[transition-state theory on rev-vdW-DF2//r²SCAN+rVV10 (no better than guessing on published processes)] clean Ru(0001) compared with amorphous SiO2 with an OH density of 4.1 nm⁻², initial uptake of tricarbonyl(1,3-cyclohexadiene)ruthenium after the inhibitor trimethoxy(propyl)silane (100 Pa; a full layer wherever it stays), precursor pressure of 10 Pa (remark: this method missed its lab check on sticking probabilities; first steps on ideal surfaces, not a film's selectivity; one patch of a glass that a learned potential made; the limits are for a further step that takes 1 s or no time; the slab has a lower form; this approach missed its lab check on selectivity; uptake on Ru(0001) is rough; uptake on SiO2 may be too low): lower limit of log10 of the uptake rate on Ru(0001) over that on SiO2 (150 °C) = -13.8, lower limit of log10 of the uptake rate on Ru(0001) over that on SiO2 (250 °C) = -11.3, lower limit of log10 of the uptake rate on Ru(0001) over that on SiO2 (350 °C) = -9.5, upper limit of log10 of the uptake rate on Ru(0001) over that on SiO2 (150 °C) = -4.5, upper limit of log10 of the uptake rate on Ru(0001) over that on SiO2 (250 °C) = -1.9, upper limit of log10 of the uptake rate on Ru(0001) over that on SiO2 (350 °C) = -1.9